{"compound": "alpha-Al₂O₃", "system": "nickel at an interstitial site (Niᵢ), charge +2, spin 1, about S6 symmetry, nucleus: Ni with 6 O at 1.97 Å and 2 Al at 2.24 Å, part of the defect and with the most spin", "method": "PBEsol on HSE06 geometries", "remark": "not checked against measurements", "CQ(⁶¹Ni) [MHz]": -0.01}
{"compound": "Si₄O₅N₂/Si(001) interface", "system": "Si dangling bond (backed by three Si, a centre of the Pb family) with added O near the interface, 0.9 Å deep in Si, measured from interface 1", "method": "TASK", "remark": "one site in one model; a lower structure may be missing; the passivant also bonds to other atoms; its rebonding leaves an atom further out short of a bond; the same calculation in HSE06 missed its lab check", "0/-1 CTL with respect to the VBM of Si [eV]": 0.85}
{"compound": "unmodified silver (111)", "system": "ordered monolayer of the amine C10H6F17N (R-NH2 → RNH2*, R = 1H,1H,2H,2H-perfluorodecyl), coverage 2.78 molecules nm⁻², 1 per surface cell", "method": "rev-vdW-DF2", "remark": "not checked against measurements", "energy change per molecule on reaction of the gas with the uncoated surface (negative if energy is released) [eV]": -1.21, "areal reaction energy ΔE/A (uncoated surface and gas as reference, ΔE < 0 favorable) [eV/nm²]": -3.4, "φ (uncoated substrate) [eV]": 4.77}
{"compound": "ferroelectric Pca2_1 ZrO₂(111) film sandwiched between Ru(0001) electrodes under short-circuit conditions", "system": "6 cation planes thick, hcp Ru strained to fit the film, abrupt single-domain model, polarization counted from cubic fluorite, with 1/2 N added for each outermost cation at its top interface, polarized toward the top interface", "method": "RPBE on r2SCAN+rVV10 geometries", "remark": "the same calculation in HSE06 missed its lab check", "Φn (P pointing away from the interface) [eV]": 1.50, "electron Schottky barrier height with polarization pointing toward the interface [eV]": 1.80, "hole injection barrier at the electrode from which the polarization points away [eV]": 2.44, "p-type Schottky barrier with polarisation pointing towards the interface [eV]": 2.13}
{"compound": "diamond cubic Si", "space_group": "Fd-3m", "system": "Ga on Si's site next to Te on Si's site, net spin 0 μB at charge +1 and 1 μB at charge 0", "method": "HSE", "remark": "depends on the cell's size", "trap level Et − Ev (0/1+) [eV]": 1.08, "trap depth Ec − Et (0/1+) [eV]": 0.06}
{"compound": "O₂Si", "space_group": "No. 152", "system": "cleavage along the (101̄0) plane, α-quartz-type, split at a 0.61 Å interlayer spacing, exposing Si on one half and O on the other", "method": "r²SCAN", "unrelaxed E_sep (opening δ = 1.05 Å) [J m⁻²]": 4.718, "unrelaxed E_sep (opening δ = 1.4 Å) [J m⁻²]": 5.769, "unrelaxed E_sep (opening δ = 1.9 Å) [J m⁻²]": 6.396, "unrelaxed E_sep (opening δ = 2.6 Å) [J m⁻²]": 6.382, "unrelaxed E_sep (opening δ = 3.6 Å) [J m⁻²]": 6.415}
{"compound": "surface step Al(CH₃)F* → AlF* + CH₃* on Al-terminated ZrAl₃(110) with the D0₂₃ structure", "method": "RPBE//rev-vdW-DF2", "remark": "this method puts whole depositions too far uphill", "surface reaction energy ΔE, each adsorbate in its own cell [eV]": 0.49}
{"compound": "antipolar o-Hf₀.₅Zr₀.₅O₂ (Pbca) with 12.5% Y cation substitution compensated by 3.12% vacancies on the O sublattice", "system": "in-plane lattice fixed to the polar phase's (001) plane at 0% biaxial strain, most stable orientation of this phase, one Hf₁₄Zr₁₄Y₄O₆₂ special quasirandom structure", "method": "HSE06 on r2SCAN+rVV10 geometries", "remark": "not checked against measurements", "relative energy (polar Pca2_1 film = 0) [meV per formula unit]": 1.2}
{"compound": "alpha-Ga₂O₃", "space_group": "No. 167", "system": "lithium at the gallium position (Li_Ga), atoms exchanged with reservoirs of the pure elements", "method": "r2SCAN with HSE06 band edges", "remark": "not checked against measurements", "formation energy with the Fermi level at midgap [eV]": 2.52, "most stable charge state with the Fermi level at midgap [e]": -2}
{"compound": "C-type Dy₂O₃", "system": "cobalt at an interstitial site (Coᵢ)", "method": "r2SCAN with HSE06 band edges", "remark": "a lower state may be missing; a charge may not be stable; the carriers may be the host's own; a further charge may be stable", "most positive stable charge state [e]": 4}
{"compound": "unmodified tantalum (110)", "system": "ordered monolayer of the phosphonic acid C8H19O3P (R-PO(OH)2 → RPO3* + H2, R = octyl), coverage 4.35 molecules nm⁻², 1 per surface cell", "method": "optB88-vdW on rev-vdW-DF2 geometries", "remark": "not checked against measurements", "energy change per molecule on reaction of the gas with the uncoated surface (negative if energy is released) [eV]": -4.83}
{"compound": "amorphous ZrO₂ capacitor with TiN(001) electrodes and 5.2 excess O atoms per nm²", "system": "O vacancy (4.1 Å into the amorphous ZrO2 from the electrode's outer plane; nearest its centre are O at 1.4 Å, Zr at 1.7 Å and O at 1.9 Å) in a stack", "method": "PBEsol on r2SCAN geometries", "remark": "atoms' shifts narrowly missed their lab check; one small model of the interface; includes a wider rearrangement of the stack; atoms move off their sites; a lower structure may be missing", "initial-state contribution to the defect-induced O 1s binding-energy shift ΔEB of an individual atom 2.6 Å from the defect center (algebraically lower of 2 distinct shifts at that distance) [eV]": 0.03, "initial-state O 1s BE shift due to the defect for the atom with the higher of 2 distinct values 2.6 Å from its center [eV]": 0.13, "initial-state O 1s binding energy shift due to the defect, for a single atom 3.0 Å from the defect centre [eV]": -0.21, "initial-state contribution to the defect-induced O 1s binding-energy shift ΔEB of an individual atom 3.1 Å from the defect center (algebraically lower of 2 distinct shifts at that distance) [eV]": -0.02, "initial-state O 1s BE shift due to the defect for the atom with the higher of 2 distinct values 3.1 Å from its center [eV]": 0.09, "initial-state O 1s binding energy shift due to the defect, for a single atom 3.2 Å from the defect centre [eV]": -0.04}
{"compound": "a shorted capacitor of tetragonal (P42/nmc) Hf0.5Zr0.5O2 (100) between RuAl(110) electrodes", "system": "8 cation planes thick, ordered alloy, clamped to the polar phase's lattice, pseudocubic indices, fourfold axis in the plane along the polar phase's long axis, CsCl-type RuAl strained to fit the film, abrupt single-domain model", "method": "LDA on r2SCAN+rVV10 geometries", "remark": "not checked against measurements", "out-of-plane E-field magnitude inside the film [MV/cm]": 0.1}
{"compound": "Si₃H₈ on CH₃-covered, Si-terminated NbSi₂(101̄2) (CH₃ coverage 7.8 nm⁻²)", "system": "surface cell area 1.53 nm²", "method": "RPBE//rev-vdW-DF2", "remark": "the same calculation in rev-vdW-DF2 missed its lab check on clean surfaces; the surface itself rearranges; it may split as it lands; an adsorbed state may be short-lived; may include a further rebuilding of the surface; it binds differently on the clean surface", "weakening of adsorption relative to the clean surface (positive if weaker) [eV]": 0.32}
{"compound": "ordered Ga₀.₂₅Al₀.₇₅P", "space_group": "No. 215", "system": "boron at the phosphorus position (B_P), ordered alloy", "method": "DD-RSH-CAM", "most positive stable charge state [e]": 1, "lowest value of q among the stable charge states [e]": -2}
{"compound": "a free-standing (110) film of 9 cation layers cut from rock salt (Fm-3m) GaN", "system": "bare", "method": "LDA on r2SCAN+rVV10 geometries", "remark": "not checked against measurements; unsure, as the film's gap is nearly or fully closed in r2SCAN+rVV10; it may have no barrier to the lower form; only metastable", "surface energy per unit area (mean of both faces) [J m⁻²]": 2.1, "energy relative to bulk wurtzite (P63mc) [meV per cation]": 1241.7, "absolute difference in E_vac between the top and bottom surfaces [eV]": 0.01}
{"compound": "Ir(111) (clean surface)", "system": "C atom (bonded to H and 2 C, and to Ir of the surface; C-C 1.44 to 1.48 Å, C-surface Ir 2.16 Å) of intact adsorbed Ir(acac)3, surface coverage 0.63 nm⁻²", "method": "r2SCAN on r2SCAN+rVV10 geometries", "C Bader charge (ground state) [e]": -0.08, "C Bader charge (core-hole state, incl. hole charge) [e]": -1.12, "gain in QTAIM electron population of the adsorbate due to the core hole (exaggerates the charge transfer)": 0.87}
{"compound": "bixbyite In₂O₃", "system": "manganese at the indium position (Mn_In), In(C2) site, +2 charge state, 2 unpaired electrons, without free-carrier scattering, defect density 1×10^20 cm^-3", "method": "HSE06 (partly with r2SCAN force constants) + T-matrix and Boltzmann transport", "remark": "the same calculation in r2SCAN missed its lab check on dopants that give free carriers; the defect's scattering is probably a little low; leaves out scattering by the defect's spin or reorientation", "avg. phonon-defect scattering rate (ΔIFC only, f = 0.5 THz) [ns⁻¹]": 0.062, "avg. phonon-defect scattering rate (ΔIFC only, f = 1 THz) [ns⁻¹]": 1.0, "avg. phonon-defect scattering rate (ΔIFC only, f = 1.5 THz) [ns⁻¹]": 5.8, "avg. phonon-defect scattering rate (ΔIFC only, f = 2 THz) [ns⁻¹]": 28, "avg. phonon-defect scattering rate (ΔIFC only, f = 3 THz) [ns⁻¹]": 140, "avg. phonon-defect scattering rate (ΔIFC only, f = 4 THz) [ns⁻¹]": 110}
{"compound": "non-polar orthorhombic (Pbcn) HfO2 with Mg on 6.25% of the cation sites and Ta on 12.5% of the cation sites", "system": "stress-free, one quasi-random Hf26Ta4Mg2O64 cell", "method": "r2SCAN+rVV10", "remark": "not checked against measurements", "minimum pseudocubic lattice parameter [Å]": 4.884, "length of the middle pseudocubic axis [Å]": 5.170, "largest pseudocubic lattice parameter [Å]": 5.669}
{"compound": "titanium silicide TiSi₂", "space_group": "No. 63", "system": "one B atom captured by the Ti monovacancy, B coordinated by 3 Si + 3 Ti, Si host atoms displaced from ideal positions, incl. vacancy formation energy, B supplied by B₂H₆ with H₂ given off, removed Ti referred to pure Ti", "method": "r²SCAN", "remark": "not checked against measurements", "solution energy without ZPE correction [eV]": 4.59, "solution energy E_sol including zero-point energy [eV]": 4.24}
{"compound": "hexagonal La₂O₃", "space_group": "No. 164", "system": "silicon–hafnium complex (Si_La–Hf_La), charge +2, atom: Si with 4 O at 1.63 to 1.68 Å, part of the defect", "method": "r2SCAN ΔSCF", "remark": "such values missed their lab check; the frozen core may make Si's shifts 10 to 20% too large", "Si 2p XPS chemical shift vs. Si on the La site (q = +1) [eV]": 0.04, "initial-state Si 2p binding-energy shift with respect to the Si_La defect with charge +1 [eV]": 0.04, "core-hole screening contribution to the Si 2p binding-energy shift with respect to substitutional Si_La with charge +1 [eV]": 0.00}
{"compound": "single Mo atom adsorbed on the Ti(0001) surface at a biaxial tensile strain of 3%", "method": "GGA-PBEsol", "remark": "functionals disagree on its spin", "closest Ti separation at the diffusion saddle point (lowest-barrier hop) [Å]": 2.28, "zTS − z_top(clean) for the lowest-barrier hop [Å]": 1.42, "magnitude of the adatom's Hirshfeld spin moment at the transition state of the lowest-barrier hop [μ_B]": 0.01}
{"compound": "isolated slab with 6 metal-atom layers built from bulk P42/nmc HfO₂ in the (110) orientation", "system": "indexed with a = 3.6 Å, b = 3.6 Å, c = 5.2 Å, 1 × (O → NH) per 26 Å² on each surface", "method": "HSE06 on r2SCAN+rVV10 geometries", "remark": "not checked against measurements; the film left that phase as it relaxed, and what it became depends on the search", "excess energy normalised to surface area, averaged over both sides, taking the crystal and free NH₃ and H₂O at 0 K as zero [J m⁻²]": 1.665}
{"compound": "MoCl₅ on unpassivated AlN(101̄0)", "system": "coverage 1.08 per nm², reacted: split into MoCl4 (on Al and N) and Cl (on Al), 1 Mo-Cl bond opened", "method": "r2SCAN+rVV10", "remark": "not checked against measurements; other products may be lower", "ΔE_ads, reactive, from the gas phase (exothermic < 0) [eV]": -6.67}
{"compound": "wurtzite OZn", "system": "tin–copper complex (Sn_Zn–Cu_Zn), charge +2, spin 1/2, about C1 symmetry, nucleus: O with 1 Cu at 1.91 Å and 3 Zn at 1.97 to 2.00 Å, 1.91 Å from the atom with the most spin", "method": "PBEsol on HSE06 geometries", "¹⁷O hyperfine coupling (Axx + Ayy + Azz)/3 [MHz]": -27.5, "axial component of the ¹⁷O hyperfine tensor, (A∥ − A_iso)/2 [MHz]": -20.6, "¹⁷O quadrupolar coupling constant CQ [MHz]": -2.49, "Voronoi spin population of the atom [electrons]": 0.126}
{"compound": "β-phase Si₃N₄(0001) functionalized with 6.0 OH nm⁻² and 6.0 NH nm⁻²", "system": "one impact of a neutral 25 eV Ar atom, normally incident, aim offset 0.1 Å from the highest Si atom, line passing O (1.2 Å above the top) at 0.96 Å and H (1.1 Å above the top) at 1.84 Å, slab 0 K, depth origin at the host's highest atom, increasing downward, negative above", "method": "r2SCAN molecular dynamics", "remark": "the total energy wasn't well conserved; one trajectory, not a mean", "potential energy gained by the system at time 161 fs [eV]": 8.35, "potential energy gained by the system at time 201.1 fs [eV]": 6.68}
{"compound": "a free-standing (111) film of 5 cation layers cut from cubic (fluorite, Fm-3m) CeO2", "system": "at +2% biaxial strain, bare", "method": "one-shot HSE06 on r2SCAN+rVV10 orbitals and geometries", "remark": "not checked against measurements; one-shot gaps come out too wide in this compound; the k-mesh can miss a band edge", "χ (bulk CBM, two-surface average) [eV]": 2.68}
{"compound": "polar orthorhombic (Pca21) ZrO2 with Al on 6.25% of the cation sites and Ta on 6.25% of the cation sites", "system": "clamped to the polar phase's (001) plane at +2% biaxial strain, in its own lowest orientation, one quasi-random Zr28Al2Ta2O64 cell", "method": "GGA-PBEsol", "remark": "not checked against measurements", "minimum pseudocubic lattice parameter [Å]": 4.959, "length of the middle pseudocubic axis [Å]": 5.112, "largest pseudocubic lattice parameter [Å]": 5.362}
{"compound": "Y atom inserted into amorphous Cu₅₀Ta₅₀", "system": "inserted into the largest voids, then relaxed, average over sites", "method": "PBEsol on r2SCAN geometries", "remark": "not checked against measurements; a learned potential made the glass", "dissolution energy relative to bulk Y [eV]": 0.81}
{"compound": "4H-SiC", "space_group": "P63mc", "system": "P on Si's site next to a vacancy of Si, 4H polytype, charge -3, Cs symmetry", "method": "PBEsol at r2SCAN's lattice", "remark": "the defect has a further local mode, which wasn't calculated", "minimum P-C bond distance at the defect site [Å]": 1.699}
{"compound": "diamond-cubic Ge", "space_group": "No. 227", "system": "carbon–bismuth complex (C_Ge–Bi_Ge), spin magnetic moments of 0 and 1 μB in charge states +1 and 0, respectively", "method": "HSE", "trap level Et − Ev (0/1+) [eV]": 0.46, "trap depth Ec − Et (0/1+) [eV]": 0.33}
{"compound": "extra scandium atom in organosilicate glass (SiCOH) with one methyl group per three Si", "system": "charge q = +1, average of all cells", "method": "r2SCAN+rVV10 on r2SCAN geometries", "remark": "not checked against measurements; the glass is a bond-switching model; a saddle is unconfirmed; an electronic state is unsure", "energy barrier to migrate 10 Å from the most stable site [eV]": 2.79}